SrAg5 in No. 216 (1.5 GPa) was studied in GGA-PBEsol, where its min. optical phonon freq. at Γ (imag. as negative) equals 56.15 cm^-1.
Within GGA-PBEsol, CsBiSTe in No. 160 is found to have an ε(0) of 31.9.
Within r²SCAN, AgInSe2 in No. 166 (+0.75% (11-20) biaxial strain) is found to have an electronic DOS in a window of about ±0.2 eV centered on the Fermi energy of 0.217 states/eV per atom, an avg. Fermi velocity v_F of 3.414 10⁵ m/s, a strain energy per atom of 0.843 meV per atom and a mean in-plane stress σ_∥ (positive = tensile) of 0.795 GPa.
LaAuSi in Pmma was studied in DFT-LDA, where its electronic DOS in a window of about ±0.2 eV centered on the Fermi energy equals 0.637 states/eV per atom.
Within DFT-LDA, Li2ZnSi in No. 216 is found to have a computed band gap of 0.20 eV.
TiSiC2 in No. 160 (ε_[0001] = -0.5%, uniaxial) was studied in WC, where its V/N equals 11.6 Å^3/atom.
Na2SnCl6 in No. 162 was studied in GGA-PBEsol, where its ε(0) equals 7.1.
Within Stillinger-Weber (force field), ordered CdS0.8Te0.2 in No. 156 is found to have a stiffness matrix element C44 of 32.24 GPa, a ν_VRH of 0.250, an isotropic aggregate V_P of 4.506 km s⁻¹, a shear sound speed (polycrystalline) of 2.600 km s⁻¹ and a Debye temperature from elastic constants of 288.4 K.
ordered Sc0.5In0.25Al0.25N in No. 8 was studied in GGA-PBEsol, where its shear sound speed (polycrystalline) equals 4.921 km s⁻¹ and its Debye temperature from elastic constants equals 734.3 K.
Within r²SCAN, GaAl4P2As3 in I-4m2 is found to have a min. optical phonon freq. at Γ (imag. as negative) of 78.53 cm^-1, an average ε_∞ of 8.279 and an orientationally averaged refractive index in the long-wavelength limit of 2.877.
TaPt2Al in No. 123 was studied in GGA-PBEsol, where its min. optical phonon freq. at Γ (imag. as negative) equals 84.05 cm^-1.
LaCdSi in No. 63 was studied in r2SCAN-L, where its V/N equals 25.0 Å^3/atom.
Ge5Si2C in No. 35 (4 GPa) was studied in r²SCAN, where its electronic DOS in a window of about ±0.2 eV centered on the Fermi energy equals 0.046 states/eV per atom.
Within PET-OMat-S+D3(BJ) (machine-learned potential), Au2N2C2SO in No. 6 (+3% (001) biaxial strain) is found to have a V/N of 18.4 Å^3/atom.
Y2AlInO6 in Cm (-3% biaxial strain in the (100) plane, other dimensions held) was studied in r2SCAN+rVV10, where its computed lowest direct bandgap equals 3.674 eV.
Within rVV10, Mg2Sc2S2Se3 in P-3m1 is found to have a min. optical phonon freq. at Γ (imag. as negative) of 13.13 cm^-1.